We ran optB88-vdW//rev-vdW-DF2 on the loss of one H atom from adsorbed CH₃NHCCH₂ to the Co(0001) surface, leaving CH₂CNHCH₂* and H* (remark: the same calculation in rev-vdW-DF2 missed its lab check) and found that its E_TS − E_IS, with the adsorbed reactant as initial state is 0.95 eV.

When an O atom (bonded to 4 In; 3.06 Å from the defect) at interstitial H (charge -1; as a hydroxyl; nearest metals Ga at 2.4 Å, In at 2.8 Å, In at 3.0 Å, In at 3.1 Å and In at 3.1 Å) in non-crystalline In–Ga–Zn oxide with [In]:[Ga]:[Zn] = 10:1:1 is calculated with HSE06 on r2SCAN geometries (remark: such values missed their lab check; a learned potential made the glass; metals trap two of the electrons, and in HSE06 such forms are almost never as stable as charge +1; includes a lasting rearrangement of the glass), the NQCC C_Q for ¹⁷O is 3.54 MHz.

When the reaction CH₃C(O)₂CHC(CH₃)O* + O* → CH₃C(O)₂CHC(CH₂)O* + OH* on the Mo(111) surface is calculated with harmonic transition-state theory on rev-vdW-DF2 (remark: this method missed its lab check on barriers), the log10 of the site-normalized forward rate constant in s⁻¹ at unit coverages, 200 °C is 7.7, the log10 of the site-normalized forward rate constant in s⁻¹ at unit coverages, 300 °C is 8.5, the log10 of the site-normalized forward rate constant in s⁻¹ at unit coverages, 400 °C is 9.2 and the log10 of the backward rate constant in site⁻¹ s⁻¹ at 300 °C and unit coverages is 10.9.

We ran B2GP-PLYP-D3(BJ)//ωB97X-D3(BJ) on the gas-phase dissociative electron attachment e⁻ + GeCp(OH) → Ge(OH) + Cp⁻ (remark: not checked against measurements) and found that its E_th (thermochemical, 0 K) is 1.08 eV.

We ran RPBE + transition-state theory with a kT/h prefactor on a Si dangling bond back-bonded to three Si atoms near the Si₂N₂O/Si(001) interface (1.0 Å into the Si from interface 2, total charge 0, reaction: Si-H → bare Si + H on a nearby anion) (remark: one path at one site in one model; the same calculation in HSE06 missed its lab check) and found that its log₁₀ of the forward reaction rate (s⁻¹) including zero-point energy at 125 °C is -18.9, its log₁₀ of the forward reaction rate (s⁻¹) including zero-point energy at 400 °C is -5.7, its log10(k_rev/s⁻¹) with zero-point energy correction at 125 °C is -2.9 and its log10(k_rev/s⁻¹) with zero-point energy correction at 400 °C is 3.8.

We ran harmonic transition-state theory on r2SCAN+rVV10//rev-vdW-DF2 on the AlF₂* → AlF* + F* step on the Al-terminated γ-TiAl(110) slab (remark: the same calculation in rev-vdW-DF2 missed its lab check on barriers; the slab's lower magnetic state isn't used) and found that its lg(k_fwd/s⁻¹) at 200 °C is 5.5, its lg(k_fwd/s⁻¹) at 300 °C is 6.9, its lg(k_fwd/s⁻¹) at 400 °C is 7.8 and its log10 of the backward rate constant in site⁻¹ s⁻¹ at 300 °C and unit coverages is 10.7.

When polar orthorhombic (Pca21) ZrO2 with Y on 6.25% of the cation sites and compensating vacancies on 1.56% of the O sites ((111) film at -2% biaxial strain, one quasi-random Zr30Y2O63 cell) is calculated with HSE06 on r2SCAN+rVV10 geometries (remark: not checked against measurements), the calculated band gap (counting any defect levels) is 4.79 eV.

When one N2 molecule in hydrogenated amorphous carbon (a-C:H) with 36% H (modelled as C96H54) (at one cell's bottleneck, in a ring of 25 C atoms, centred 1.52 Å from the nearest atom of the undisturbed glass, closest contact N to H 2.10 Å) is calculated with PBE0-D3(BJ) on r2SCAN+rVV10 geometries (remark: not checked against measurements; the glass is a bond-switching model; for the intact gas, which may also react with the glass), the permeation energy barrier ΔE_perm (top of the easiest pathway through the glass, with the free gas as zero) is 1.85 eV and the diffusion activation energy E_D (maximum along the most favourable pathway through the glass, measured from the most stable site) is 1.51 eV.